Computed values

Y$_4$Mg$_3$Tl(12$\bar{3}$8) surface (No. 166) was studied in DFT (r2SCAN), where its work function φ equals 3.28 eV. Sr3Fe2O5 (Immm) was studied in r2SCAN+U, where its calculated E$_g$^dir equals 1.81 eV and its calculated band gap with SOC equals 1.45 eV. TaCo$_2$B$_2$(1 1 6) surface (No. 139) (non-spin-polarized) was studied in DFT (r2SCAN), where its work function φ equals 4.49 eV. Within DFT (r2SCAN), the (110) surface of Fe2Pt (Fd-3m) is found to have a work function φ of 4.28 eV. Within DFT (r2SCAN), Sc5Al (P21/m) is found to have a total magnetic moment per atom of 0.40 μ_B/atom. MnPt$_5$ (No. 65) was studied in DFT (r2SCAN), where its modulus of elasticity in shear equals 85 GPa and its modulus of elasticity equals 228 GPa. Within DFT (r2SCAN), Y2Fe3Al (R-3m) is found to have an enthalpy of formation of -0.12 eV atom⁻¹. S2Br2 (Aea2) was studied in DFT (r2SCAN), where its ion-clamped dielectric constant (r²SCAN) equals 4.34. Within hybrid DFT (HSE06), Ca4NH5 (Immm) is found to have a calculated bandgap energy of 2.44 eV. cubic Laves phase HfW$_2$ was studied in PBEsol+DMFT at 600 K with a fixed double counting, paramagnetic, where its DMFT gap in the paramagnetic phase equals 0.0 eV, its DFT+DMFT mass enhancement factor equals 1.05, its γ per formula unit (DMFT) equals 3.0 mJ/(mol K²), its DMFT instantaneous local magnetic moment equals 1.726 Bohr magnetons and its local magnetic moment at long times in dynamical mean-field theory equals 0.00 Bohr magnetons. Within DFT (r2SCAN), TiVCu (No. 129) is found to have an average volume per atom of 14.0 Å3/atom. ordered In$_{0.25}$Ga$_{1.75}$O$_3$ (No. 2) was studied in DFT (r2SCAN), where its total magnetic moment per atom equals 0.00 μ_B/atom. Within linear response in r2SCAN, ZrNbC2 (R-3m) is found to have an EPC constant λ calculated with r2SCAN of 0.64. The (111) surface of Ca6ZrO8 (Fm-3m) was studied in DFT (r2SCAN), where its surface energy γ equals 1.58 J m⁻². Within DD-r2SCANH with spin-orbit coupling, CaZr(BO$_3$)$_2$ (No. 148) is found to have a calculated bandgap energy of 8.02 eV. Within DFT (r2SCAN), Sr$_3$CaSi$_4$O$_{12}$ (No. 5) is found to have an average volume per atom of 13.4 Å3/atom. Within DFT (r2SCAN), the (110) surface of Ni5Al3 (Cmmm) (no spin) is found to have a surface energy γ of 2.29 J m⁻². Within hybrid DFT (HSE06), BaZnOSe (Cmcm) is found to have a calculated E$_g$^dir of 3.06 eV. Within DFT (r2SCAN), ZnRu$_2$O$_6$ (No. 150) is found to have a density of 6.58 g cm⁻³, a decomposition energy (negative if stable) of 45 meV atom⁻¹, an energy of cohesion of 4.61 eV atom⁻¹ and a DOS(E$_F$) of 0.10 per eV per atom. Within diffusion Monte Carlo on cohesion (with LDA's fixed nodes), SrMg$_2$As$_2$ (No. 164) is found to have a DMC cohesive energy of 3.26 eV atom⁻¹. Within DFT (r2SCAN), Th$_3$Si$_4$(0 0 1) surface (No. 71) is found to have a surface energy γ of 1.14 J m⁻². Within r2SCAN+rVV10, Tl$_3$S$_2$ (No. 11) is found to have a density of 7.85 g cm⁻³, a decomposition energy (negative if stable) of 41 meV atom⁻¹ and an energy of cohesion of 2.99 eV atom⁻¹. Within r2SCAN+rVV10, BaIn$_2$Sb$_4$ (No. 62) is found to have a density of 6.22 g cm⁻³, a decomposition energy (negative if stable) of 1 meV atom⁻¹ and an energy of cohesion of 3.17 eV atom⁻¹. Experiment gives it a density of 6.327 g/cm³ (orthorhombic, calculated from lattice parameters). Sc$_4$V$_2$O$_9$ (No. 165) was studied in r2SCAN+U, where its total magnetic moment per atom equals 0.00 μ_B/atom.